| formula | space group | method | result |
|---|---|---|---|
| rhombohedral ordered LiMg<sub>0.5</sub>Hg<sub>0.5</sub>N | R3m | PET-OMat-S (machine-learned potential) | Hill shear modulus 48.40 GPa; VRH Young's modulus 121.7 GPa; second-order elastic constant C<sub>11</sub> 143.1 GPa; second-order elastic constant C<sub>12</sub> 38.26 GPa; second-order elastic constant C<sub>13</sub> 68.27 GPa; second-order elastic constant C<sub>33</sub> 117.1 GPa |
| tetragonal intermetallic WPt<sub>4</sub>Ag<sub>3</sub> | I4/mmm | EAM (force field) | Hill shear modulus 42.19 GPa; VRH Young's modulus 116.8 GPa; second-order elastic constant C<sub>11</sub> 212.5 GPa; second-order elastic constant C<sub>12</sub> 157.3 GPa; second-order elastic constant C<sub>13</sub> 151.4 GPa; second-order elastic constant C<sub>33</sub> 185.6 GPa |
| tetragonal CaZnSb<sub>2</sub> (calcium zinc antimonide) | I4/mmm | PET-OMAD-S (machine-learned potential) | Hill shear modulus 26.46 GPa; VRH Young's modulus 66.40 GPa; second-order elastic constant C<sub>11</sub> 103.6 GPa; second-order elastic constant C<sub>12</sub> 38.63 GPa; second-order elastic constant C<sub>13</sub> 23.62 GPa; second-order elastic constant C<sub>33</sub> 54.13 GPa |
| monoclinic InCu<sub>3</sub>Se<sub>2</sub> (indium copper selenide) | C2/m | MACE-MPA-0 (machine-learned potential) | Hill shear modulus 14.54 GPa; VRH Young's modulus 37.69 GPa; Poisson's ratio (Voigt–Reuss–Hill average) 0.296; polycrystalline longitudinal elastic wave velocity v<sub>l</sub> 2.786 km s⁻¹; isotropic aggregate V<sub>S</sub> 1.501 km s⁻¹; θ<sub>D</sub> from elastic constants 184.2 K |
| trigonal MgGeTeO<sub>6</sub> | P312 | DFT (PBEsol) | Hill shear modulus 72.32 GPa; VRH Young's modulus 183.2 GPa; second-order elastic constant C<sub>11</sub> 306.7 GPa; second-order elastic constant C<sub>12</sub> 128.7 GPa; second-order elastic constant C<sub>13</sub> 58.24 GPa |
| triclinic Ca<sub>2</sub>CrAs<sub>3</sub> (calcium chromium arsenide) | P-1 | MACE-MPA-0 (machine-learned potential) | Hill shear modulus 14.29 GPa; VRH Young's modulus 37.63 GPa; Poisson's ratio (Voigt–Reuss–Hill average) 0.317; polycrystalline longitudinal elastic wave velocity v<sub>l</sub> 3.534 km s⁻¹; isotropic aggregate V<sub>S</sub> 1.829 km s⁻¹; θ<sub>D</sub> from elastic constants 213.9 K |
| trigonal Rh<sub>3</sub>Zn<sub>2</sub>Sb (rhodium zinc antimonide) | P-3m1 | PET-MAD-S 1.6 (machine-learned potential) | Hill shear modulus 53.75 GPa; VRH Young's modulus 145.6 GPa; second-order elastic constant C<sub>11</sub> 256.4 GPa; second-order elastic constant C<sub>12</sub> 130.3 GPa; second-order elastic constant C<sub>13</sub> 119.6 GPa; second-order elastic constant C<sub>33</sub> 246.7 GPa |
| cubic intermetallic ScAuPd<sub>4</sub> | F-43m | PET-OMat-S (machine-learned potential) | Hill shear modulus 52.00 GPa; VRH Young's modulus 138.7 GPa; second-order elastic constant C<sub>11</sub> 194.5 GPa; second-order elastic constant C<sub>12</sub> 111.8 GPa; second-order elastic constant C<sub>44</sub> 60.59 GPa; Poisson's ratio (Voigt–Reuss–Hill average) 0.334 |